Calculated properties

SiBrCH₃* → SiCH₃* + Br* on Si-terminated HfSi(210) (b < c < a) by RPBE//rev-vdW-DF2 (remark: not checked against measurements) -> reaction energy at infinite separation of the adsorbed species 0.12 eV
reactant complex (RC) for the ligand-exchange reaction SiH₂F₂ + BH₃ → SiH₃F + BH₂F in the gas phase, spin-zero state by PBE0-D3(BJ)//ωB97X-D3(BJ) (remark: not checked against measurements) -> H_rel (298 K, separated reactants as zero) -83.7 kJ/mol
HfZrO4 in Pc, Si on Hf's site next to W on Hf's site, polar orthorhombic phase, Hf and Zr in alternate (001) planes, charge 0, spin 1, about C1 symmetry, nucleus: O with 1 W at 2.08 Å, 2 Zr at 2.15 to 2.23 Å and 1 Hf at 2.24 Å, 2.08 Å from the atom with the most spin by PBEsol on HSE06 geometries (remark: the sign means little, as η is near 1) -> nuclear quadrupole coupling constant of ¹⁷O 1.41 MHz
SiO₂(101) (α-cristobalite, 4.9 single silanols/nm²), band of the Si-O stretch of OH bonded to Hf and Si (one mode per cell) at the reacting site after the step Hf-O-H* + SiH(NMe2)3 → Hf-O-SiH(NMe2)2* + HNMe2 (earlier: HfCl4 binds at O-H and loses Cl as HCl, then H2O replaces the grafted group's Cl with OH, releasing HCl (three times)), A_cell = 1.6 nm² by r²SCAN+rVV10 (remark: such values missed their lab check in r2SCAN+rVV10; the product may have lower forms) -> harmonic frequency 849 cm^-1, harmonic vibrational frequency upon H-to-D isotopic substitution 862 cm^-1
bulk LaCl₃ crystal in P63/m, etch reaction LaCl3(s) + 2 C2H6(g) → LaCl(C2H5)2(g) + 2 HCl(g) by ωB97M-V//r²SCAN+rVV10 (remark: only r2SCAN+rVV10 has a lab check's verdict) -> net reaction energy per atom removed 9.15 eV
Ti2N in P42/mnm, Ir migration by the vacancy mechanism, on Ti's site, paired with a vacancy of Ti by PBEsol on r²SCAN geometries (remark: not checked against measurements; activation energies built on it missed their lab check) -> activation energy for migration within the (001) plane 2.40 eV, Em (3D), upper bound 2.40 eV, highest saddle-point energy for solute jumps, relative to the most stable solute–vacancy pair 2.40 eV
amorphous In-Ga-Zn oxide (In:Ga:Zn = 4:1:1), O atom (bonded to 3 In and 1 Zn at 2.04 to 2.19 Å), defect-free, quenched sample 7 by HSE06 on r²SCAN geometries (remark: such values missed their lab check; a learned potential made the glass) -> ¹⁷O quadrupole coupling constant (C_Q) -2.21 MHz
HF₂⁻-induced splitting of the Si–Si linkage in Si(SiH₃)₂F-SiH₃ (a molecular model of silicon) in water with NH₄⁺ present, associative mechanism, 3 additional explicit waters, preformed etchant complex at 1 mol/L by LC-ωPBE-D3(BJ)/SMD//B3LYP-D4 (remark: this method missed its lab check; the change with temperature is unreliable) -> log10 of the pseudo-first-order Eyring rate constant per bond in s⁻¹ at 80 °C and 1 mol/L preassociated etchant -3.9
amorphous Ga2O3, Ga atom (bonded to 4 O at 1.81 to 1.85 Å), defect-free, quenched sample 7 by HSE06 on r²SCAN geometries (remark: such values missed their lab check; a learned potential made the glass) -> C_Q(⁷¹Ga) -9.5 MHz
bare monoclinic HfO2(-111), etch step *OH + *OH → *O + H2O(g) (H2O forming from OH and a neighbouring OH; once the site has reacted with 2 HF), 1.31 nm² cell by HSE06-D3(BJ)//r²SCAN+rVV10 (remark: not checked against measurements; other bonds change too; the initial surface may have a lower form; the reference surface relaxed to a lower form) -> ΔEr for forming the separated products 3.07 eV, reaction energy to separated products at the most favourable site found 1.57 eV
Cl-adsorbed ZrN(100) (θ = 4.8 Cl/nm², initially adsorbate-free surface), removal of one surface atom as ZrCl(g), A = 0.84 nm² per surface cell by RPBE//r²SCAN+rVV10 (remark: not checked against measurements; an upper bound) -> minimum removal energy over the sites sampled, any ligands coming from the surface 7.02 eV
Co atom inserted into amorphous WO₃, total cell charge +3, mean over cells of the lowest-energy site by r2SCAN meta-GGA (remark: this method missed its lab check; a learned potential made the glass) -> nearest-neighbour distance from Co 1.76 angstrom
amorphous gallium zinc oxide with an atomic Ga:Zn ratio of 1:1, O atom (bonded to 1 Ga and 3 Zn at 1.91 to 2.08 Å), non-defective cell, melt-quench realization 7 by r2SCAN meta-GGA (remark: such values missed their lab check; a learned potential made the glass) -> ¹⁷O quadrupole coupling constant (C_Q) 1.67 MHz, quadrupole asymmetry parameter η 0.82
ferroelectric lithium tantalate in No. 161, platinum interstitial by G₀W₀@r²SCAN + r²SCAN relaxation energies (remark: a lower state may be missing; spin-orbit coupling matters here, and is left out; less sure for a partly filled d or f shell; the host's gap is unsure; the guest may have taken a host atom's site; not converged with the cell's size; not checked against measurements) -> E(2+/0) - E_VBM 3.48 eV
diffusion of the pair of substitutional P and a vacancy on Si sites along the (211) twin boundary in C11b MoSi2 by DFT (PBEsol) (remark: not checked against measurements) -> migration energy barrier in the [12̄0] direction 1.34 eV, migration energy barrier in the [215̄] direction 1.34 eV, lowest activation energy for migration along the boundary minus that in the bulk 0.52 eV
H₃PO₄-assisted hydrolysis of the Si–O bond in the SiGe cluster model Si(GeH₃)₃-OH in aqueous solution, 3 added explicit waters, c(etchant) = 1 mol/L, along the associative path by B3LYP-D4/C-PCM (remark: this method missed its lab check) -> free energy rise between the two structures that determine the ωB97M-V barrier (25 °C) 76.9 kJ/mol
monoclinic (P21/c) Hf0.5Zr0.5O2 with Ba on 6.25% of the cation sites and W on 6.25% of the cation sites, stress-free, one quasi-random Hf14Zr14Ba2W2O64 cell by r²SCAN+rVV10 (remark: not checked against measurements) -> average high-frequency dielectric constant ε∞ 4.75
WS2, recoiling S atom, 2H polytype, bonded to 3 W, 150-atom cell at 0 K, at r2SCAN+rVV10's lattice, kicked along [-0.18 -0.82 1 0.12], 50° from pointing at a bonded neighbour, on a line that passes 0.8 Å from the W atom 3.9 Å ahead, one trajectory after a recoil of 11.9 eV by HSE06 on r²SCAN geometries (remark: not checked against measurements) -> stored energy E_stored of the displacement damage after structural relaxation 6.26 eV
O vacancy with 2 N in place of 2 O beside it near the interface of Al2O3 on cation-terminated In0.5Ga0.5As(001), 0.1 Å beneath interface 1 in In₀.₅Ga₀.₅As, upper cation-terminated (001) In₀.₅Ga₀.₅As–Al₂O₃ interface by HSE06 hybrid DFT (remark: one site in one model; shallow levels aren't counted) -> sole stable charge state within the In₀.₅Ga₀.₅As band gap 0.00 e
amorphous In-Ga-Zn-O (In:Ga:Zn = 1:1:2), O atom (bonded to 2 Ga and 1 Zn; 2.63 Å from the defect) (the higher in coupling of 2 such) at an O vacancy with one H 3.7 Å away (charge -1; as H on metal; the missing O was bonded to 2 Ga and 1 Zn; the metals nearest to the vacant site are Zn at 1.4 Å, In at 1.9 Å, Zn at 2.3 Å, Ga at 3.0 Å and Zn at 3.3 Å) by HSE06 on r²SCAN geometries (remark: such values missed their lab check; a learned potential made the glass; metals trap two of the electrons, and in HSE06 such forms are almost never as stable as charge +1) -> ¹⁷O quadrupole coupling constant (C_Q) 6.33 MHz
amorphous In-Ga-Zn-O (In:Ga:Zn = 10:1:1), O atom (bonded to 4 In at 2.17 to 2.28 Å), non-defective cell, melt-quench realization 6 by r2SCAN meta-GGA (remark: such values missed their lab check; a learned potential made the glass) -> ¹⁷O quadrupole coupling constant (C_Q) -2.01 MHz, quadrupole asymmetry parameter η 0.71
amorphous In-Ga-Zn oxide (In:Ga:Zn = 2:1:3), O atom (bonded to 4 In; 2.66 Å from the defect) at an O vacancy holding one H (charge -1; as H on metal; the missing O was bonded to 1 In, 1 Ga and 1 Zn; nearest metals Zn at 1.7 Å, Ga at 1.7 Å, In at 2.3 Å, In at 2.8 Å and Zn at 3.2 Å) by r2SCAN meta-GGA (remark: not checked against measurements; a learned potential made the glass; it may ionize in a larger cell; metals trap two of the electrons, and in HSE06 such forms are almost never as stable as charge +1; without the cell's charged background, about 0.2 eV higher per unit of positive charge; with the core hole its sign may differ) -> O 1s BE shift (initial state only) vs. mean O BE of the defect-free film -0.15 eV, initial-state O 1s core-level shift (CLS) from the same atom's binding energy in the pristine structure -0.17 eV
gas-phase abstraction TS for Hf(CH₃O)₄ + O → Hf(CH₃O)₃(HCHO) + OH, triplet channel by ωB97X-D3(BJ) -> C···H separation in the bond undergoing cleavage 1.16 angstrom, Mayer bond index of the breaking C···H bond 0.82, incipient O–H bond distance 1.66 angstrom, MBO of the forming O–H bond 0.16
amorphous GeO2, reaction Ge-O + NH3 → Ge-NH2 + H-O of one molecule with one Ge-O bond, mean over 3 typical bonds by PBE0-D3(BJ) on r²SCAN+rVV10 geometries (remark: barely checked against measurements; a learned potential made the glass; probably about 0.2 eV too low, to judge by coupled cluster on molecules; at some sites the attacked bond doesn't fully break; a higher saddle may lie on the way; at some sites it includes a lasting rearrangement of the glass; at some sites a higher saddle may lie on the way) -> TS energy (relative to the isolated molecule and bare glass) 1.04 eV